Calculated properties

Na2MgCdCl6 (R3) by DFT (r2SCAN) → principal component of the electric field gradient at the magnesium site 0.044 ×10²¹ V/m², η_Q(Mg) 0.00, Mg quadrupolar coupling constant C_Q (absolute value) 0.214 MHz, highest ν_NQR(Mg) 0.064 MHz, principal component of the electric field gradient at the cadmium site 0.50 ×10²¹ V/m², η_Q(Cd) 0.00